First-principles data

r²SCAN gives a (001)-oriented LaTiN₂ surface in Pmmn, No. 59 a workfunction of 2.17 eV.
r2SCAN+rVV10 predicts that ZrTi₂Ga₅ in I4/mmm, No. 139 has a ΔEf of -0.56 eV per atom.
r²SCAN predicts that a (101)-oriented HfIrCu surface in Imma, No. 74 has an E_surf of 2.25 J/m^2.
HSE gives Ga₂SiTe in I4̄2d, No. 122 a calculated direct band gap of 1.56 eV.